Simulation summary

When Sc4RuAl (space group C2/c) is calculated with r²SCAN, the ε2^inter(0.5 eV) is 82, the ε2^inter(0.75 eV) is 48, the ε2^inter(1 eV) is 32, the ε2^inter(1.25 eV) is 25, the ε2^inter(1.5 eV) is 21 and the ε2^inter(2 eV) is 14. When NaCa2YCl8 (space group P2/m, #10) is calculated with r²SCAN+rVV10, the 4d-projected electron count per Y site in the occupied bands is 1.6, the 3p-projected electron count per Cl site in the occupied bands is 5.7 and the occupied Cl 3p band center relative to the valence band maximum is -1.25 eV.